{"formula": "ordered In0.375Ga0.125Al0.5Sb0.875As0.125", "sg": "Pm", "xc": "DFT-PBEsol", "theoretical band gap [eV]": 0.00}
{"formula": "WCo3Al2", "sg": "P4/mmm", "xc": "LDA (VWN)", "theoretical band gap [eV]": 0.00}
{"formula": "TlCsTeSe2", "sg": "C2/m", "case": "(010) slab, 5.4 Å film", "xc": "PBEsol+D3(BJ)", "theoretical band gap [eV]": 1.23}
{"formula": "Ag-Sn-Bi compound AgSnBi", "sg": "I4mm", "case": "(100) slab, 6.7 Å film", "xc": "DFT-HSE06", "theoretical band gap [eV]": 0.00}
{"formula": "TiSbSe4", "sg": "C2/m", "case": "isolated sheet, 2 layers", "xc": "HSE06+D3(BJ)", "theoretical band gap [eV]": 0.00}
{"formula": "K2NiCl4", "sg": "I4/mmm", "case": "(100) surface, 11.8 Å film", "xc": "DFT-HSE06", "remark": "doubtful: the cells may be in different spin or electronic states, so their differences needn't come from the stated change", "theoretical band gap [eV]": 2.72}
{"formula": "SiTe", "sg": "R-3m", "case": "isolated sheet, 3 layers", "experiment": "bulk SiTe (amorphous): optical gap 1.24 eV (mobility edge to mobility edge transition, pump-probe reflectivity)", "xc": "rev-vdW-DF2", "theoretical band gap [eV]": 0.00}
{"formula": "CoSrAsO6", "sg": "P312", "case": "(11-20) slab, 7.3 Å film", "xc": "DFT-HSE06", "theoretical band gap [eV]": 1.99}
{"formula": "Rh-Pt compound Rh3Pt", "sg": "I4/mmm", "xc": "DFT-HSE06", "theoretical band gap [eV]": 0.00}
{"formula": "Ru2YCP", "sg": "Cmcm", "case": "(100) slab, 5.6 Å film", "xc": "HSE03", "theoretical band gap [eV]": 0.00}
{"formula": "Sc-Ru-Ga compound Sc4Ru3Ga", "sg": "R-3m", "xc": "DFT-HSE06", "theoretical band gap [eV]": 0.00}
{"formula": "W-Ru-Al compound WRu5Al4", "sg": "P4/mmm", "case": "(101) slab, 11.7 Å film", "xc": "mBEEF", "theoretical band gap [eV]": 0.00}
{"formula": "lanthanum molybdenum carbide La2Mo2C3", "sg": "C2/m", "case": "(010) slab, 6.9 Å film", "xc": "DFT-r2SCAN", "theoretical band gap [eV]": 0.00}
{"formula": "SrO4Cl2", "sg": "Ccce", "xc": "HSE06+D3", "theoretical band gap [eV]": 4.36}
{"formula": "MgZr2", "case": "(10-11) film, about 14 Å thick, with In for the outermost Mg", "xc": "DFT-HSE06", "theoretical band gap [eV]": 0.00}
{"formula": "cobalt zinc germanide Co3Zn2Ge2", "sg": "R-3m", "xc": "TASK", "theoretical band gap [eV]": 0.00}
{"formula": "PbS", "sg": "P21/m", "case": "(010) surface, 8.0 Å film", "experiment": "bulk PbS (Fm-3m): band gap 0.42 eV (300 K)", "xc": "DFT-r2SCAN", "theoretical band gap [eV]": 1.63}
{"formula": "magnesium molybdenum silicide MgMo2Si2", "sg": "P4/mbm", "case": "(100) slab, 13.2 Å film", "xc": "HSEsol", "theoretical band gap [eV]": 0.00}
{"formula": "Pt-Cu compound PtCu6", "sg": "P-1", "xc": "DFT-HSE06", "theoretical band gap [eV]": 0.00}
{"formula": "Zr2Co2Al", "sg": "Immm", "case": "(010) surface, 10.4 Å film", "xc": "DFT (LDA)", "theoretical band gap [eV]": 0.00}
{"formula": "magnesium iridium silicide Mg2Ir2Si", "sg": "P4/mbm", "case": "(100) slab, 12.2 Å film", "xc": "DFT-HSE06", "theoretical band gap [eV]": 0.00}
{"formula": "Pt-In compound PtIn2", "sg": "I4/mcm", "case": "(101) slab, 8.5 Å film", "xc": "DFT-HSE06", "theoretical band gap [eV]": 0.00}
{"formula": "yttrium manganese iron germanide Y2Mn3FeGe4", "sg": "C222", "xc": "v2-sregTM", "theoretical band gap [eV]": 0.00}
{"formula": "RuPS", "sg": "P21/c", "case": "(100) surface, 5.3 Å film", "xc": "DFT-HSE06", "theoretical band gap [eV]": 0.44}
{"formula": "Heusler InCo2Fe", "xc": "DFT-r2SCAN", "theoretical band gap [eV]": 0.00}
{"formula": "lanthanum platinum silicide LaPtSi2", "sg": "Cmcm", "xc": "BLYP", "theoretical band gap [eV]": 0.00}
{"formula": "rubidium gadolinium oxide RbGdO2", "sg": "R-3m", "case": "(11-20) slab, 5.3 Å film", "xc": "HISS", "theoretical band gap [eV]": 3.00}
{"formula": "CaHOF", "sg": "Pmn2_1", "xc": "HISS", "theoretical band gap [eV]": 7.91}
{"formula": "Pt-Cu-Al compound PtCu2Al", "sg": "C2/m", "case": "(010) slab, 8.3 Å film", "xc": "DFT-HSE06", "theoretical band gap [eV]": 0.00}
{"formula": "Hg2Cd4SeSTe4", "sg": "C222", "xc": "DFT-HSE06", "theoretical band gap [eV]": 0.78}
{"formula": "HfTiVSe6", "sg": "Cm", "xc": "r²SCAN+SOC", "theoretical band gap [eV]": 0.00}
{"formula": "Ba-Ir-Sn compound BaIr2Sn2", "sg": "P4/nmm", "xc": "DFT-PBEsol", "theoretical band gap [eV]": 0.00}